Calculated properties

Compound; Space group; System; Theory; Electron affinity (EA) [eV]; observed
β-Si3N4; P63/m; (0001) surface, 4.4 Å film; WC; 4.64; Si3N4 (amorphous): electron affinity 2 eV